Computed values

HSE06 on r2SCAN geometries predicts that an O atom (bonded to 2 In, 1 Ga and 1 Zn; 2.79 Å from the defect) at interstitial H (charge -1; as a hydroxyl; nearest metals In at 2.5 Å, In at 2.7 Å, Zn at 2.8 Å, In at 2.8 Å and In at 3.1 Å) in amorphous InGaZnO4 of low density (5.24 g/cm³) (remark: such values missed their lab check; a learned potential made the glass; metals trap two of the electrons, and in HSE06 such forms are almost never as stable as charge +1; includes a lasting rearrangement of the glass) has a ¹⁷O quadrupolar coupling constant C_Q of 2.87 MHz.